Calculated properties

ωB97X-D3(BJ) gives gaseous Nb(SiMe3)Cl4⁻ (doublet, anion of: tetrachloro(trimethylsilyl)niobium) a Nb-Si distance of 2.571 Å, a shortest Nb-Cl distance (center to ligand) of 2.332 Å, a longest Nb-Cl distance (center to ligand) of 2.414 Å, a smallest Cl-Nb-Cl angle of 90 degrees, a largest Cl-Nb-Cl angle of 177 degrees and a smallest Cl-Nb-Si angle of 85 degrees.